Computed values

antiperovskite potassium auride oxide by r²SCAN+rVV10 shifted to the HSE06 gap → direct absorption coefficient at 589 nm 7.8 per μm, theoretical maximum power conversion efficiency of a 0.5 μm thick solar cell from direct absorption 29.8 %
Cs4CaSn3Cl12 (space group Im-3m) by r²SCAN shifted to the HSE06 gap with spin–orbit coupling → direct absorption coefficient at 589 nm 0.46 per μm, theoretical maximum power conversion efficiency of a 0.5 μm thick solar cell from direct absorption 17.9 %